Calculated properties

Crystal & Space group & System & Method & Remark & Result \\
\hline
Ag2CuAsSe4 & Ama2 & - & LDA & - & DOS near E$_F$ (about ±0.4 eV) 0.537 states/eV per atom \\
AgPdAu2In & P3m1 & - & mTASK & - & DOS near E$_F$ (about ±0.4 eV) 0.280 states/eV per atom \\
Au$_4$MgScZn$_2$ & R3m, No. 160 & R3m order with 50% unlike pairs & v2-sregTM & - & DOS near E$_F$ (about ±0.4 eV) 0.386 states/eV per atom \\
Al$_2$CuIr$_2$MnZr$_2$ & Fmm2, No. 42 & - & GAM & - & DOS near E$_F$ (about ±0.4 eV) 0.631 states/eV per atom \\
AlO$_4$VZn & Imma, No. 74 & spins ferromagnetic & r2SCAN & - & DOS near E$_F$ (about ±0.4 eV) 0.208 states/eV per atom; near-E$_F$ spin polarization 100 %; largest on-site spin moment 1.860 Bohr magnetons \\
Ba$_3$MnO$_6$Sb$_2$ & P$\bar{3}$m1, No. 164 & at 6 GPa & r2SCAN+rVV10 & - & DOS near E$_F$ (about ±0.4 eV) 0.163 states/eV per atom; near-E$_F$ spin polarization 28.36 %; largest on-site spin moment 4.293 Bohr magnetons \\
C$_8$H$_6$N$_2$O$_2$Te$_4$ & P$\bar{1}$, No. 2 & - & r2SCAN+D3(BJ) & - & DOS near E$_F$ (about ±0.4 eV) 0.088 states/eV per atom \\
C$_6$Si$_3$Ti$_2$V & P3m1, No. 156 & -1% uniaxial strain along [11-20] & PBEsol & - & DOS near E$_F$ (about ±0.4 eV) 0.300 states/eV per atom; ΔE vs. the undeformed cell 1.121 meV per atom; stress along the uniaxial loading direction (positive for tension) -3.087 GPa \\
BiLa$_6$Se$_8$ & Fm$\bar{3}$m, No. 225 & - & PBEsol & - & DOS near E$_F$ (about ±0.4 eV) 0.545 states/eV per atom \\
Bi$_3$FeO$_7$ & C222$_1$, No. 20 & - & rMS-RPBEl & not the ground state & DOS near E$_F$ (about ±0.4 eV) 0.274 states/eV per atom; near-E$_F$ spin polarization 5.00 %; largest on-site spin moment 2.140 Bohr magnetons \\
Hf6MnAsP & P-6 & no spin & PBEsol & - & DOS near E$_F$ (about ±0.4 eV) 0.826 states/eV per atom \\
C$_3$SiTi$_8$ & R$\bar{3}$m, No. 166 & - & OFR2 & - & DOS near E$_F$ (about ±0.4 eV) 0.703 states/eV per atom \\
Nb$_{10}$Sn$_7$ & P$\bar{3}$1m, No. 162 & - & TM & - & DOS near E$_F$ (about ±0.4 eV) 0.642 states/eV per atom \\
pyrochlore O$_7$V$_2$Y$_2$ & - & at 6 GPa & optPBE-vdW & doubtful & DOS near E$_F$ (about ±0.4 eV) 0.475 states/eV per atom \\
Pt$_4$Si$_4$TiZr$_2$ & Immm, No. 71 & +2.4% uniaxial strain along [010], other dimensions held & r2SCAN & - & DOS near E$_F$ (about ±0.4 eV) 0.351 states/eV per atom; ΔE vs. the undeformed cell 8.630 meV per atom; stress along the uniaxial loading direction (positive for tension) 7.023 GPa \\
CoFe$_3$Nb$_2$ & P6$_3$/mmc, No. 194 & - & PBEsol+SOC & - & DOS near E$_F$ (about ±0.4 eV) 1.306 states/eV per atom; largest on-site spin moment 0.960 Bohr magnetons; magnitude of the largest atomic orbital magnetic moment 0.026 Bohr magnetons \\
Cr$_2$O & Pbcn, No. 60 & on the lattice of Cr2N & LDA+U+SOC & - & DOS near E$_F$ (about ±0.4 eV) 1.090 states/eV per atom \\
Al$_6$BiGa$_2$P$_6$Sb & Cm, No. 8 & at 1.5 GPa & rSCAN & doubtful: the average over energy may be far from the value at the Fermi level itself, and can even change the other way & DOS near E$_F$ (about ±0.4 eV) 0.082 states/eV per atom \\
Al$_{11}$Cr$_4$ & P$\bar{1}$, No. 2 & - & PBEsol+SOC & - & DOS near E$_F$ (about ±0.4 eV) 0.564 states/eV per atom; largest on-site spin moment 1.585 Bohr magnetons; magnitude of the largest atomic orbital magnetic moment 0.005 Bohr magnetons \\
Al$_4$La$_2$NOSi$_4$ & P4/mmm, No. 123 & - & r2SCAN & doubtful: it relaxed to a cell whose proportions differ from the given one's by over 8% & DOS near E$_F$ (about ±0.4 eV) 0.521 states/eV per atom \\
Au$_5$Mn$_2$ & C2/m, No. 12 & no spin & r2SCAN & - & DOS near E$_F$ (about ±0.4 eV) 0.983 states/eV per atom; ΔE vs. FM start 2591 meV per Mn atom \\
CoIrTa & Pmma, No. 51 & - & PBEsol & - & DOS near E$_F$ (about ±0.4 eV) 0.586 states/eV per atom; relative energy E$_{rel}$ (reference: Pmmm ordering) 8.688 meV per atom \\
Ca$_2$Rh$_3$V & R$\bar{3}$m, No. 166 & - & r2SCAN & - & DOS near E$_F$ (about ±0.4 eV) 0.700 states/eV per atom \\
MoS$_8$Sn$_2$Zr & C2/m, No. 12 & +1.2% uniaxial strain along [100] & r2SCAN & - & DOS near E$_F$ (about ±0.4 eV) 0.434 states/eV per atom; ΔE vs. the undeformed cell 0.699 meV per atom; stress along the uniaxial loading direction (positive for tension) 0.905 GPa \\
LaZnAlGaPb & P4mm & - & v2-sregTM & - & DOS near E$_F$ (about ±0.4 eV) 0.484 states/eV per atom \\
GeRh$_4$Sc$_2$Sn & P4/nmm, No. 129 & - & HSE06 & doubtful & DOS near E$_F$ (about ±0.4 eV) 0.209 states/eV per atom \\
CoSiZr & Pnma, No. 62 & +2.4% biaxial strain in the (010) plane, other dimensions held & PBEsol & - & DOS near E$_F$ (about ±0.4 eV) 0.737 states/eV per atom; ΔE vs. the undeformed cell 20.32 meV per atom; average in-plane stress (tensile positive) 8.915 GPa \\
ScAu2O4 & I41/a & - & r2SCAN & doubtful: a missing or small moment may come from starting with too little spin, or none & DOS near E$_F$ (about ±0.4 eV) 0.519 states/eV per atom \\
Fe6Co2Pt3Ni & Amm2 & +2.25% biaxial strain in the (100) plane, other dimensions held & PBEsol & - & DOS near E$_F$ (about ±0.4 eV) 0.998 states/eV per atom; near-E$_F$ spin polarization -43.90 %; largest on-site spin moment 2.822 Bohr magnetons; average in-plane stress (tensile positive) 8.982 GPa \\
BiCu$_2$SbSr$_2$ & P$\bar{4}$m2, No. 115 & - & r2SCAN+SOC & - & DOS near E$_F$ (about ±0.4 eV) 0.068 states/eV per atom \\
GeMn$_4$SiV$_2$ & P4/mmm, No. 123 & P4/mmm order with 67% unlike pairs & PBEsol & - & DOS near E$_F$ (about ±0.4 eV) 0.773 states/eV per atom; near-E$_F$ spin polarization -44.29 %; largest on-site spin moment 0.597 Bohr magnetons; relative energy vs. the P4/mmm ordering with 100% heteroatomic pairs 61.61 meV per atom \\
triclinic CuWO4 & P-1 & +2.4% biaxial strain in the (001) plane & MS-PBEl & - & DOS near E$_F$ (about ±0.4 eV) 0.352 states/eV per atom \\